Compound	Space group	Case	Functional	Remark	Result
C	Fd-3m	S on C's site next to Si on C's site, charge -1, spin 1/2, about Cs symmetry, nucleus: Si with 3 C at 1.72 to 1.73 Å and 1 S at 1.93 Å, part of the defect, 2.73 Å from the atom with the most spin	DD-PBE0 on HSE06 geometries	-	net spin on the atom (in its Voronoi cell) 0.012 electrons
bare ZrN(100)	-	ordered monolayer of the carboxylic acid C7H6O2 (R-COOH → RCOO* + ½ H2, R = phenyl), 4.77 molecules per nm², 2 per cell	optB88-vdW on rev-vdW-DF2 geometries	this kind of calculation missed its lab check; such changes were mostly too negative; noisy by about 0.05 eV	change in work function on coating -0.20 eV